DFT-HSE06 gives CsLu2Cu3Se5 (space group Cmcm) a calculated band gap of 2.1 eV.